DFT results

With r2SCAN with HSE06 band edges, we obtain for V_O in normal spinel magnesium orthotitanate (Δμ at the growth limit of lowest defect ΔHf) a ΔEf(q = +2) with the Fermi energy at the VBM of -4.41 eV, a ΔEf(q = +1) with the Fermi energy at the VBM of -1.98 eV, a ΔEf(q = 0) with the Fermi energy at the VBM of 2.25 eV and a ΔEf(q = -1) with the Fermi energy at the VBM of 8.63 eV.